Computed values

Q: What does PBEsol give for a substitutional P impurity at the C site in As2 C1 Sc2 Sr2 (P-6m2) (sublattice concentration 1/4)?
A: The substitution energy is -3.34 eV.

Task: estimate the PBE result for the CuAl2-type Zr2Ni(101) surface (slab thickness = 6.1 Å).
Answer: mean distance to the nearest neighbour 2.617 Å, distance between the film's outermost nuclei 4.559 Å and shortest distance between two atoms 2.564 Å

Q: What does HSE06 give for a 2D slab of Hf2 S6 Sn1?
A: The electron affinity is 5.13 eV.

Task: estimate the PBEsol result for the ordered SrHf0.5Zr0.5N2(010) surface (C2/m) (slab thickness = 6.7 Å).
Answer: ionization potential 2.73 eV

Task: estimate the PBE result for a substitutional Sr impurity at the Ba site in trigonal BaSi2 (sublattice concentration 1/9).
Answer: lattice constant a 4.072 Å, lattice constant c 5.339 Å, mean distance from the doped site to its 6 nearest neighbours 3.287 Å and change in volume per atom -0.657 %

Task: estimate the LDA result for Co1 Ni1 Si2 (Pmn21).
Answer: formation energy -0.63 eV/atom

Task: estimate the EAM (force field) result for the (001) surface of Ni2Cu2Al3 (C2/m) (5.9 Å film).
Answer: surface energy 1.72 J/m2

Q: What does HSE06 give for Br4 Cs2 Pd1 (P4/mmm)?
A: The calculated band gap is 2.86 eV.

Q: What does PBEsol give for the ordered W0.75Mo0.25(0001) surface (R-3m) (slab thickness = 4.6 Å)?
A: The work function is 4.05 eV.

Q: What does PBE give for Ag1 Cu3 O2 (R-3m)?
A: The hole mass (harmonic mean over directions) is 0.578 m_e.

Q: What does SevenNet-l3i5 (machine-learned potential) give for ordered Na0.25Li0.75NbO3 (R3)?
A: The volume is 11.6 Å³/atom.

Q: What does SevenNet-0 (machine-learned potential) give for the (110) surface of BeZnO2 (I-42d) (7.6 Å film)?
A: The surface energy is 1.03 J/m2.

Task: estimate the PBEsol result for a neutral missing N atom (site 5 of 6) in Al4 In1 N6 Sc1 (P3m1) (36-atom supercell).
Answer: net spin moment of the cell 1 μB and largest spin moment on one atom 0.153 μB

Q: What does vdW-DF-C09 give for a neutral missing Zn atom (site 1 of 5) in Cd1 S5 Se1 Zn5 (P3m1) (36-atom supercell) (remark: doubtful: the moment doesn't fit the electron count, so bands are partly filled on this k-mesh)?
A: The net spin moment of the cell is 0.703 μB and the largest spin moment on one atom is 0.138 μB.

Q: What does WC give for the Co2 Pd1 Pt1(110) surface (Pmmm) (slab thickness = 4.4 Å)?
A: The magnetic moment is 1.20 μB/atom.

Q: What does PBEsol give for a substitutional F impurity at the O site (site 3 of 4) in Cs1 H1 O4 S1 (P21/c) (sublattice concentration 1/16)?
A: The net spin moment of the cell is 1 μB and the largest spin moment on one atom is 0.099 μB.